InBiSTe2, sheet by HSE06@PBE (remark: doubtful) -> E_vac − E_VBM 6.32 eV
Sn2S3Se, sheet by HSE06 -> E_vac − E_VBM 6.77 eV
MnBiSbTe4, sheet by r2SCAN+rVV10 -> E_vac − E_VBM 4.84 eV
Bi2Se3, sheet by revPBE+D3(BJ) -> E_vac − E_VBM 5.84 eV
CuF2, sheet by PBEsol -> E_vac − E_VBM 7.51 eV
As2Te3, sheet by HSE06@PBE -> E_vac − E_VBM 4.88 eV
Bi2Te3, sheet by PBE+D3 -> E_vac − E_VBM 5.22 eV
Sb2S3, sheet by PBE -> E_vac − E_VBM 5.51 eV
In2SeS, sheet by PBEsol (remark: doubtful) -> E_vac − E_VBM 6.31 eV
Mo2SSe3, sheet, +0.75% biaxial strain in its plane by rSCAN (remark: doubtful) -> E_vac − E_VBM 5.95 eV
InSbTe3, sheet, uniaxial strain of -1% parallel to the shortest primitive vector by PBE (remark: doubtful: the cells may differ in a second way, such as a distortion that only some of them made, so their differences needn't come from the stated change) -> E_vac − E_VBM 4.98 eV
HfZrSe4, sheet, +2% in-plane biaxial strain by PBEsol -> E_vac − E_VBM 5.68 eV